amorphous SiO2 film surface with an areal OH density of 4.1/nm², tetrakis(dimethylamido)hafnium adsorbed on a full inhibitor layer of butyl(dimethylamino)dimethylsilane (bound by SiMe2(nBu)(NMe2) + H* → SiC6H15* + C2H7N; 2.1 per nm²), less one molecule per cell,, supercell area 1.45 nm², p_gas = 10 Pa by transition-state theory on rev-vdW-DF2//r2SCAN+rVV10 (remark: not checked against measurements; one patch of a glass that a learned potential made; the slab has a lower form; with estimated vibrations) → log10 θeq of the intact molecule at 250 °C, neglecting reactions -6.3
bare Ru(0001) slab, HfI4 adsorbed on a full inhibitor layer of ethanol (bound by EtOH → C2H5O* + ½ H2; 5.7 per nm²), less one molecule per cell,, supercell area 1.57 nm², p_gas = 10 Pa by transition-state theory on rev-vdW-DF2//r2SCAN+rVV10 (remark: not checked against measurements; it binds more strongly between the inhibitors; with estimated vibrations) → log10 θeq of the intact molecule at 250 °C, neglecting reactions -10.9
amorphous Al2O3 with 7.2 OH per nm², MoOCl4 adsorbed on a full inhibitor layer of butylphosphonic acid (bound by BuPO3H2 + OH* → PC4H10O3* + H2O; 5.4 per nm²), less one molecule per cell,, 1.11 nm² cell, gas at 10 Pa by transition-state theory on r2SCAN+rVV10 (remark: not checked against measurements; one patch of a glass that a learned potential made; the reference layer relaxed to a lower form; the slab has a lower form; with estimated vibrations) → log10 θeq of the intact molecule at 400 °C, neglecting reactions -6.1
amorphous Si3N4, surface groups: 4.3 NH2/nm² + 4.3 NH/nm², tricarbonyl(trimethylenemethane)ruthenium adsorbed on a full inhibitor layer of 2,2,6,6-tetramethyl-3,5-heptanedione (enol) (bound by Hthd + NH2* → C11H19O2* + NH3; 1.7 per nm²), supercell area 1.16 nm², p_gas = 10 Pa by transition-state theory on HSE06-D3(BJ)//r2SCAN+rVV10 (remark: not checked against measurements; one patch of a glass that a learned potential made; the slab has a lower form; with estimated vibrations) → log10 θeq of the intact molecule at 250 °C, neglecting reactions -9.6
bare Cu(111), tetrakis(dimethylamido)hafnium adsorbed on a full inhibitor layer of ethanethiol (bound by EtSH → C2H5S* + ½ H2; 6.1 per nm²), less one molecule per cell,, 1.48 nm² cell, gas at 10 Pa by transition-state theory on optB88-vdW//r2SCAN+rVV10 (remark: not checked against measurements; with estimated vibrations) → log10 θeq of the intact molecule at 250 °C, neglecting reactions -6.9
AlN(0001) with 3/4 ML NH2 and 1/4 ML NH3 on the top-layer Al atoms, MoF6 adsorbed, supercell area 1.00 nm², p_gas = 10 Pa by transition-state theory on rev-vdW-DF2//r2SCAN+rVV10 (remark: not checked against measurements; includes a surface proton's move; the polar slab has an unscreened field) → log10 θeq of the intact molecule at 250 °C, neglecting reactions -5.0
amorphous HfO2 with 6.7 OH per nm², HfCl4 adsorbed on a full inhibitor layer of butylphosphonic acid (bound by BuPO3H2 + OH* → PC4H10O3* + H2O; 3.3 per nm²), less one molecule per cell,, 1.19 nm² cell, gas at 10 Pa by transition-state theory on rev-vdW-DF2//r2SCAN+rVV10 (remark: not checked against measurements; one patch of a glass that a learned potential made; with estimated vibrations) → log10 θeq of the intact molecule at 250 °C, neglecting reactions -0.2
bare Co(0001) slab, HfCl4 adsorbed on a full inhibitor layer of acetylacetone (enol) (bound by Hacac → C5H7O2* + ½ H2; 2.7 per nm²), less one molecule per cell,, supercell area 1.47 nm², p_gas = 10 Pa by transition-state theory on rev-vdW-DF2//r2SCAN+rVV10 (remark: not checked against measurements; with estimated vibrations) → log10 θeq of the intact molecule at 250 °C, neglecting reactions 0.0
TiN(111) slab with NH groups filling all the positions that would continue the N sublattice, HfCl4 adsorbed, supercell area 0.93 nm², p_gas = 10 Pa by transition-state theory on optB88-vdW//r2SCAN+rVV10 (remark: not checked against measurements) → log10 θeq of the intact molecule at 250 °C, neglecting reactions -0.9
bare W(110) slab, Mo(CO)6 adsorbed on a full inhibitor layer of ethanol (bound by EtOH → C2H5O* + ½ H2; 6.7 per nm²), supercell area 1.48 nm², p_gas = 10 Pa by transition-state theory on optB88-vdW//r2SCAN+rVV10 (remark: not checked against measurements; it binds more strongly between the inhibitors; with estimated vibrations) → log10 θeq of the intact molecule at 250 °C, neglecting reactions -8.2
amorphous WO3 with 4.1 OH per nm² (a model of tungsten's native oxide), bis(ethylcyclopentadienyl)ruthenium adsorbed on a full inhibitor layer of trimethoxy(propyl)silane (bound by Si(nPr)(OMe)3 + H* → SiC5H13O2* + CH4O; 2.0 per nm²), 1.46 nm² cell, gas at 10 Pa by transition-state theory on r2SCAN+rVV10 (remark: not checked against measurements; one patch of a glass that a learned potential made; with estimated vibrations) → log10 θeq of the intact molecule at 250 °C, neglecting reactions -7.7
amorphous TiO2 film surface with an areal OH density of 4.1/nm², tricarbonyl(trimethylenemethane)ruthenium adsorbed on a full inhibitor layer of acetylacetone (enol) (bound by Hacac + OH* → C5H7O2* + H2O; 2.0 per nm²), less one molecule per cell,, supercell area 1.46 nm², p_gas = 10 Pa by transition-state theory on ωB97M-V//r2SCAN+rVV10 (remark: not checked against measurements; one patch of a glass that a learned potential made; with estimated vibrations) → log10 θeq of the intact molecule at 250 °C, neglecting reactions -6.3